H|Si1Ge1|Br at −3% strain with 5×10¹² holes per cm²
functional: VASP (PBE, rigid bands)
Stark shift of the gap: -70 meV
capacitance-equivalent thickness: 1.79 nm

CN|Si4|H at −0.48% strain with 6×10¹² holes per cm²
functional: VASP (PBE, rigid bands)
Stark shift of the gap: -18 meV
gate voltage: -4.78 V
capacitance-equivalent thickness: 1.91 nm

H|Si4|CH3 at +1.5% strain with 17×10¹² electrons per cm²
functional: our DFT code (LDA, rigid bands)
Stark shift of the gap: -41 meV
gate voltage: 1.76 V
capacitance-equivalent thickness: 1.77 nm